Simulation summary

Within r2SCAN, Be4Si3GeP2Sb2As4 (P1) is found to have a mean interatomic distance between silicon and its 4 nearest neighbouring atoms of 2.402 Å.

Sn8Ge4Pb3Si (Pm) was studied in PBEsol, where its mean interatomic distance between silicon and its 4 nearest neighbouring atoms equals 2.667 Å and its mean interatomic distance between lead and its 4 nearest neighbouring atoms equals 2.846 Å.